Computed values

Within Boltzmann equation in r2SCAN, Hg2Te3Zn (#9) is found to have a wave-like tunneling fraction of the lattice thermal conductivity at room temperature from the Boltzmann transport equation with r2SCAN of 12.95 %, a κph anisotropy ratio (max/min, 300 K, r2SCAN-BTE) of 1.33, a smallest principal value of the lattice thermal conductivity tensor at room temperature from the Boltzmann transport equation with r²SCAN of 0.61 W m-1 K-1, a mean relative spectral width of the phonon modes at room temperature from Boltzmann transport theory at the r²SCAN level of 6.08 %, an average lattice thermal conductivity at room temperature from the Boltzmann transport equation with r2SCAN of 0.72 W m-1 K-1 and an isotropically averaged lattice contribution to the thermal conductivity for a crystallite size of 50 nm at room temperature (DFT, r2SCAN) of 0.4 W m-1 K-1.

Within Boltzmann equation in r2SCAN+rVV10, AlHf2N MAX phase is found to have a wave-like tunneling fraction of the lattice thermal conductivity at room temperature from the Boltzmann transport equation with r2SCAN of 0.24 % and a mean relative spectral width of the phonon modes at room temperature from Boltzmann transport theory at the r²SCAN level of 0.61 %.

alpha-Ga4GeO8 was studied in Boltzmann equation in r2SCAN, where its wave-like tunneling fraction of the lattice thermal conductivity at room temperature from the Boltzmann transport equation with r2SCAN equals 2.36 %, its κph anisotropy ratio (max/min, 300 K, r2SCAN-BTE) equals 2.43, its smallest principal value of the lattice thermal conductivity tensor at room temperature from the Boltzmann transport equation with r²SCAN equals 9.30 W m-1 K-1, its mean relative spectral width of the phonon modes at room temperature from Boltzmann transport theory at the r²SCAN level equals 1.39 %, its average lattice thermal conductivity at room temperature from the Boltzmann transport equation with r2SCAN equals 15.03 W m-1 K-1 and its isotropically averaged lattice contribution to the thermal conductivity for a crystallite size of 20 nm at room temperature (DFT, r2SCAN) equals 5.41 W m-1 K-1.

Within Boltzmann equation in r2SCAN, Cu3AlSe4 (I-42m) is found to have a wave-like tunneling fraction of the lattice thermal conductivity at room temperature from the Boltzmann transport equation with r2SCAN of 1.20 % and a mean relative spectral width of the phonon modes at room temperature from Boltzmann transport theory at the r²SCAN level of 1.18 %.

Within Boltzmann equation in r2SCAN+rVV10, Sn5Te6 (#166) is found to have a wave-like tunneling fraction of the lattice thermal conductivity at room temperature from the Boltzmann transport equation with r2SCAN of 13.82 % and a mean relative phonon linewidth at room temperature (dispersion-corrected r2SCAN) of 1.9 %.

O4TeZn (#13) was studied in Boltzmann equation in r2SCAN, where its wave-like tunneling fraction of the lattice thermal conductivity at room temperature from the Boltzmann transport equation with r2SCAN equals 4.64 %, its κph anisotropy ratio (max/min, 300 K, r2SCAN-BTE) equals 1.50, its smallest principal value of the lattice thermal conductivity tensor at room temperature from the Boltzmann transport equation with r²SCAN equals 5.39 W m-1 K-1, its mean relative spectral width of the phonon modes at room temperature from Boltzmann transport theory at the r²SCAN level equals 1.69 % and its average lattice thermal conductivity at room temperature from the Boltzmann transport equation with r2SCAN equals 6.29 W m-1 K-1.

Y2ScN3 (P-3m1) was studied in Boltzmann equation in r2SCAN, where its wave-like tunneling fraction of the lattice thermal conductivity at room temperature from the Boltzmann transport equation with r2SCAN equals 4.04 %, its r2SCAN anisotropy ratio (max/min) of the lattice thermal conductivity κL at room temperature equals 1.08, its minimum over directions of the r2SCAN lattice thermal conductivity (LTC) at room temperature equals 11.2 W m-1 K-1, its mean relative phonon linewidth at room temperature (r2SCAN) equals 2.1 % and its average lattice thermal conductivity at room temperature from the Boltzmann transport equation with r2SCAN equals 11.80 W m-1 K-1.

SSeSn (#156) was studied in Boltzmann equation in r2SCAN+rVV10, where its wave-like tunneling fraction of the lattice thermal conductivity at room temperature from the Boltzmann transport equation with r2SCAN equals 0.63 %, its κph anisotropy ratio (max/min, 300 K, r2SCAN-BTE) equals 6.46, its minimum over directions of the lattice thermal conductivity (LTC) at room temperature using r²SCAN with a dispersion correction equals 1.85 W m-1 K-1, its mean relative phonon linewidth at room temperature (dispersion-corrected r2SCAN) equals 2.1 % and its average lattice thermal conductivity at room temperature from the Boltzmann transport equation with r2SCAN equals 8.57 W m-1 K-1.

Hf2TiO6 (P42/mnm) was studied in Boltzmann equation in r2SCAN, where its wave-like tunneling fraction of the lattice thermal conductivity at room temperature from the Boltzmann transport equation with r2SCAN equals 7.58 %, its κph anisotropy ratio (max/min, 300 K, r2SCAN-BTE) equals 1.16, its smallest principal value of the lattice thermal conductivity tensor at room temperature from the Boltzmann transport equation with r²SCAN equals 7.11 W m-1 K-1, its mean relative phonon linewidth at room temperature (r2SCAN) equals 3.2 % and its isotropic average of the lattice thermal conductivity at room temperature at the r2SCAN level equals 7.5 W m-1 K-1.

Within Boltzmann equation in r2SCAN+rVV10, ordered Ga0.5Al0.5As0.5P0.5 (#160) is found to have a wave-like tunneling fraction of the lattice thermal conductivity at room temperature from the Boltzmann transport equation with r2SCAN of 0.14 %, a κph anisotropy ratio (max/min, 300 K, r2SCAN-BTE) of 1.13, a smallest principal value of the lattice thermal conductivity tensor at room temperature from the Boltzmann transport equation with r²SCAN of 46.70 W m-1 K-1, a mean relative spectral width of the phonon modes at room temperature from Boltzmann transport theory at the r²SCAN level of 0.47 % and an average lattice thermal conductivity at room temperature from the Boltzmann transport equation with r2SCAN of 50.71 W m-1 K-1.

Dy2MgO6Ti (#14) was studied in Boltzmann equation in r2SCAN, where its wave-like tunneling fraction of the lattice thermal conductivity at room temperature from the Boltzmann transport equation with r2SCAN equals 9.62 %, its κph anisotropy ratio (max/min, 300 K, r2SCAN-BTE) equals 1.09, its minimum over directions of the r2SCAN lattice thermal conductivity (LTC) at room temperature equals 5.01 W m-1 K-1, its mean relative spectral width of the phonon modes at room temperature from Boltzmann transport theory at the r²SCAN level equals 2.48 % and its average lattice thermal conductivity at room temperature from the Boltzmann transport equation with r2SCAN equals 5.16 W m-1 K-1.

CdBeSe2 (Pna21) was studied in Boltzmann equation in r2SCAN, where its wave-like tunneling fraction of the lattice thermal conductivity at room temperature from the Boltzmann transport equation with r2SCAN equals 1.82 %, its r2SCAN anisotropy ratio (max/min) of the lattice thermal conductivity κL at room temperature equals 1.17, its minimum over directions of the r2SCAN lattice thermal conductivity (LTC) at room temperature equals 6.08 W m-1 K-1, its mean relative phonon linewidth at room temperature (r2SCAN) equals 1.0 % and its average lattice thermal conductivity at room temperature from the Boltzmann transport equation with r2SCAN equals 6.65 W m-1 K-1.